Calculated properties

The etch step (*O)SiF3 + HF(g) + MeOH(g) → *OH + CH3OH(g) + SiF4(g) (HF breaking the last Si-O back bond, with MeOH as the proton's relay; once the site has reacted with 2 HF) on a-SiO2 surface with OH coverage of 4.1 nm⁻² (Si site with initial Si-F bond lengths of 1.56, 1.57 and 1.57 Å and Si-O of 1.60 Å, cleavage of the 1.60 Å bond, 1.45 nm² surface cell) was studied in r2SCAN+rVV10 (remark: not checked against measurements; one patch of a glass that a learned potential made; one site of one small amorphous model; the surface is metastable, as it has a lower form), where its co-adsorption energy of both molecules before reaction (negative if bound) equals -1.40 eV, its reaction energy (from the separated reactants to the separated products) equals 0.11 eV, its reaction energy (from the separated reactants to the separated products, at the best site found) equals -0.20 eV and its reaction energy (from the separated reactants to the adsorbed products, before desorption) equals -1.06 eV. Within r2SCAN ΔSCF on r2SCAN+rVV10 geometries, a B atom (in B2H5; bonded to 4 H and B) of the adsorbed product of the step B2H6 → H* + B2H5* (B2H6 dissociates at its B-H bond) on bare TiN (100) substrate (coverage 0.86 × 10¹⁴ cm⁻²) (remark: not checked against measurements; the product may have lower forms) is found to have a core-level B 1s binding-energy shift (relative to B bonded to 4 H and B in gaseous B2H6, after adding the adsorbate-free surface's work function) of -4.36 eV, an initial-state part of the B 1s shift (relative to B bonded to 4 H and B in gaseous B2H6, after adding the adsorbate-free surface's work function) of -1.40 eV and a final-state (screening) part of the B 1s shift (relative to B bonded to 4 H and B in gaseous B2H6, after adding the adsorbate-free surface's work function) of -2.96 eV. One impact of a neutral 50 eV Ar atom on Mo(110) + 0.5 ML O (3-fold hollow, 2×1) (impinging along the normal 0.1 Å from the top atom (O), path 0.10 Å from O raised 1.1 Å above the top and 1.65 Å from Mo at the top, 0 K substrate) was studied in r2SCAN meta-GGA (remark: not checked against measurements; one trajectory, not a mean), where its lasting energy change (of the relaxed slab and whatever left it, at rest, over the untouched slab and the free projectile) equals 4.06 eV. Within RPBE on r2SCAN+rVV10 geometries, a shorted capacitor of tetragonal (P4mm) PbZr0.5Ti0.5O3 (001) between Rh(001) electrodes (16 cation planes thick, ending in (Zr,Ti)O2 below and PbO above, ordered alloy, fcc Rh strained to fit the film, single domain, polarized toward the top interface) (remark: the same calculation in HSE06 missed its lab check; the electrode is strained by up to 6.0%) is found to have an electron barrier (interface that the polarization points away from) of 1.30 eV, an electron barrier (interface that the polarization points toward) of 1.05 eV, a hole barrier (interface that the polarization points away from) of 1.19 eV and a hole barrier (interface that the polarization points toward) of 1.44 eV. Within HISS, a vacancy of Al in zinc-blende AlAs (F-43m) (net spin 2 μB at charge +1 and 3 μB at charge 0, in a metastable form at charge +1) (remark: the same atoms are lower as another defect; may be a broken-symmetry spin state; the spin is unsure) is found to have a mass-weighted displacement ΔQ between the charge states (+1/0) of 3.93 amu^½ Å and a largest displacement of an atom between the charge states (+1/0) of 0.22 Å. Within r2SCAN+rVV10 on r2SCAN geometries, an added Mg atom in a-Ga2O3 (q = +2, E_F = E_g/2 above the VBM, average of the lowest-energy sites of all cells) (remark: not checked against measurements; a learned potential made the glass) is found to have a solution energy (against bulk Mg) of -5.14 eV and a solution energy (against a free Mg atom) of -6.95 eV. Within PBE0-D3(BJ)//ωB97X-D3(BJ), the gas-phase dissociative ionization e⁻ + Hf(NMe2)(OEt) → Hf(OEt) + NMe2⁺ (rearranged) + 2 e⁻ (remark: not checked against measurements) is found to have a thermochemical threshold energy at 0 K of 9.66 eV. the reaction tmeda* → CH3N(CH3)CH2CH2* + N(CH3)2* on Al-terminated Ni2Al3(10-11) (tmeda: tetramethylethylenediamine) was studied in harmonic transition-state theory on rev-vdW-DF2 (remark: this method missed its lab check on barriers), where its log10 of the forward rate constant in s⁻¹ (200 °C) equals 3.8, its log10 of the forward rate constant in s⁻¹ (300 °C) equals 5.6, its log10 of the forward rate constant in s⁻¹ (400 °C) equals 6.9, its log10 of the backward rate constant in s⁻¹ (300 °C, per site at unit coverages) equals -12.7 and its log10 of the reaction probability per collision from the gas (300 °C) equals -0.3. a single W adatom on two layers of pseudomorphic Ru on Ir(111) was studied in RPBE (remark: the same calculation in r2SCAN+rVV10 missed its lab check on metal adatoms; the added element's arrangement is assumed), where its adsorption energy from the free atom (negative if bound) equals -6.304 eV. Within r2SCAN+rVV10, BCl3 on AlN(0001) where there are three F to every four outermost Al atoms (coverage 1.00 × 10¹⁴ cm⁻², molecular state) (remark: the slab has an unscreened polarization field; a bond of the surface opens) is found to have a net Bader charge on the adsorbate of 0.06 e and a vacuum level shift on adsorption of 0.73 eV. bulk AlP (F-43m) in which 3.12% of the phosphorus sites are occupied by silicon (impurity density 7.6×10²⁰ cm⁻³) (neutral dopants in a periodic supercell, lattice constants fixed at the undoped r2SCAN values, -43m site symmetry, without SOC) was studied in r2SCAN meta-GGA (remark: not checked against measurements; another form is close in energy, and other methods may prefer it; its carriers are neither clearly free nor bound), where its shift of the conduction band edge on doping (aligned at the host's cores) equals 0.032 eV, its spectral weight kept by the conduction band edge equals 100 %, its share of the conduction band edge on Si equals 1.0 % and its spin splitting of the conduction band edge (minority minus majority) equals 0.009 eV. Within PBEsol ΔSCF on r2SCAN+rVV10 geometries, a surface Si atom (bonded to Si and 2 Ge, and to Si of the adsorbate; level with the adsorbate-free surface's top heavy atom) beside the adsorbed product of the step Si-H* + SiH(NMe2)3 → Si-SiH(NMe2)2* + HNMe2 on Si0.5Ge0.5(100)-2×1 with 1 ML of H (one on every dimer atom) (coverage 0.82 × 10¹⁴ cm⁻²) (remark: its lab check passed, but had no case like this; one random arrangement of the alloy; the product may have lower forms) is found to have a core-level Si 2p3/2 binding energy (from the vacuum level of the adsorbate-free surface, calibrated to one measured line) of 103.99 eV and a core-level Si 2p3/2 binding-energy shift (relative to the substrate's own line) of -0.09 eV.